When tetragonal NbP (niobium monophosphide) (space group I41md) (structure type NbAs, shear plane (001), shear direction [110], other σ_ij = 0) is calculated with PBEsol (remark: the same calculation in r2SCAN missed its lab check), the τ_ideal (true shear stress, first peak) is 17.1 GPa.

When cubic NiAl (nickel monoaluminide) (space group Pm-3m) ((110)[001] shear superimposed on a constant hydrostatic tensile stress of 2 GPa, other stress components relaxed, stress and strain relative to the hydrostatic state) is calculated with RPBE (remark: not checked against measurements; in r2SCAN an instability sets in before the peak), the τ_ideal (true shear stress, first peak) is 13.9 GPa and the engineering shear strain at peak shear stress is 24.5 %.

We ran PBEsol on cubic Ni (nickel) (space group Fm-3m) (under (001)[110] shear, all other stress components relaxed) (remark: this method missed its lab check; in PBEsol an instability sets in before the peak) and found that its τ_ideal (true shear stress, first peak) is 19.1 GPa and its τ_ideal/G is 0.127.

When cubic CdTe (cadmium(II) telluride) (space group F-43m) (under (001)[110] shear, all other stress components relaxed) is calculated with HSE06 on r2SCAN geometries (remark: the same calculation in r2SCAN missed its lab check), the theoretical shear strength estimated at the r2SCAN peak-stress strain is 4.83 GPa.

We ran PBEsol on tetragonal In (indium metal) (space group I4/mmm) (body-centred tetragonal structure, in shear on (011) along [11-1], other stresses relaxed) (remark: the same calculation in r2SCAN missed its lab check; in r2SCAN the structure is unstable, or nearly so, even before it's strained; so low a stress is rough, and there may be a later peak; the structure may change to another form before the highest stress; the functionals may not fail in the same way; earlier instabilities weren't tested) and found that its τ_ideal (true shear stress, first peak) is 0.63 GPa.

When cubic BeTe (beryllium telluride) (space group F-43m) (under (111)[-1-12] shear, all other stress components relaxed) is calculated with r2SCAN (remark: this method missed its lab check), the τ_ideal (true shear stress, first peak) is 10.8 GPa and the τ_ideal/G is 0.298.

When an ordered alloy formed by replacing 1 out of every 16 Ge atoms with Ti in Ge (germanium) (space group Fd-3m) (charge-neutral Ge15Ti cell with F-43m symmetry, sheared on the (111) plane in the [11-2] direction, remaining stresses relaxed to zero) is calculated with HSE06 on r2SCAN geometries (remark: not checked against measurements; a rough estimate, from a coarse k-mesh; earlier instabilities weren't tested), the theoretical shear strength estimated at the r2SCAN peak-stress strain is 5.44 GPa.

We ran PBEsol on Al3Sc (space group Pm-3m) (L12 structure, in shear on (110) along [1-10], other stresses relaxed) (remark: the same calculation in r2SCAN missed its lab check) and found that its τ_ideal (true shear stress, first peak) is 9.59 GPa.

When cubic BeSe (beryllium selenide) (space group F-43m) (under (111)[-1-12] shear, all other stress components relaxed) is calculated with RPBE (remark: the same calculation in r2SCAN missed its lab check), the τ_ideal (true shear stress, first peak) is 12.7 GPa.

We ran rev-vdW-DF2 on rhombohedral Sb2Te3 (diantimony tritelluride) (space group R-3m) (tetradymite structure, (0001)[2-1-10] shear, other stresses relaxed) (remark: the same calculation in r2SCAN+rVV10 missed its lab check) and found that its τ_ideal (true shear stress, first peak) is 0.72 GPa.

When Be (space group P63/mmc) (in shear on (10-10) along [-12-10], other stresses relaxed) is calculated with r2SCAN (remark: this method missed its lab check), the τ_ideal (true shear stress, first peak) is 14.4 GPa and the τ_ideal/G is 0.098.

When MgAl2O4 (space group Fd-3m) (spinel structure, in shear on (111) along [1-10], other stresses relaxed) is calculated with r2SCAN (remark: this method missed its lab check; in r2SCAN an instability sets in before the peak), the τ_ideal (true shear stress, first peak) is 18.8 GPa and the τ_ideal/G is 0.241.

When tetragonal TaAl3 (tantalum trialuminide) (space group I4/mmm) (D0₂₂, (110)[1-10] shear, other stress components relaxed) is calculated with r2SCAN (remark: this method missed its lab check; in r2SCAN an instability sets in before the peak), the τ_ideal (true shear stress, first peak) is 11.6 GPa and the τ_ideal/G is 0.138.

We ran r2SCAN on cubic FeAl (iron monoaluminide) (space group Pm-3m) (under (112)[-1-11] shear, all other stress components relaxed) (remark: this method missed its lab check; a lower, probably false magnetic state was set aside; run without spin, though a magnetic state lies lower at the highest stress; in r2SCAN an instability sets in before the peak) and found that its τ_ideal (true shear stress, first peak) is 15.9 GPa and its τ_ideal/G is 0.173.

We ran RPBE on cubic AlAs (aluminium arsenide) (space group F-43m) (under (110)[001] shear, all other stress components relaxed) (remark: the same calculation in r2SCAN missed its lab check; the crystal gives way abruptly) and found that its τ_ideal (true shear stress, first peak) is 13.0 GPa.

When cubic AlP (aluminum monophosphide) (space group F-43m) (under (111)[11-2] shear, all other stress components relaxed) is calculated with r2SCAN (remark: this method missed its lab check; another distortion may set in much earlier), the τ_ideal (true shear stress, first peak) is 8.00 GPa and the τ_ideal/G is 0.191.